{"formula": "orthorhombic KAuO2(010)/tetragonal CdZnTe2(112) [zincblende (110)] stack", "xc": "r2SCAN+rVV10 with HSE06 band edges", "VBO (film − the substrate) [eV]": -0.251, "CBO (film − the substrate) [eV]": 1.12}
{"formula": "tetragonal Sr2ZnN2(001)/cubic Ge(100) stack, fit 4", "xc": "r2SCAN+rVV10 with HSE06 band edges", "VBO (film − the substrate) [eV]": -0.593, "CBO (film − the substrate) [eV]": 0.357}
{"formula": "orthorhombic Zn2SnO4(010) [spinel (110)]/monoclinic As2Se3(010) stack", "xc": "r2SCAN+rVV10 with HSE06 band edges", "VBO (film − the substrate) [eV]": -1.62, "CBO (film − the substrate) [eV]": -0.767}
{"formula": "trigonal MgO2H2(0001)/cubic Li2Te(111) stack, fit 2", "xc": "r2SCAN+rVV10 with HSE06 band edges", "VBO (film − the substrate) [eV]": -3.31, "CBO (film − the substrate) [eV]": 0.314}